Simulation summary

Task: estimate the rVV10 result for monoclinic ordered Zr<sub>0.5</sub>Ti<sub>0.5</sub>SeS (space group Cm) (superlattice with a 1 + 1 repeat).
Answer: formation enthalpy -1.37 eV/atom

Task: estimate the DFT-PBEsol result for monoclinic Cl2 Cs1 Cu2 I1 (space group P2<sub>1</sub>/m).
Answer: effective mass of electrons 0.37 m_e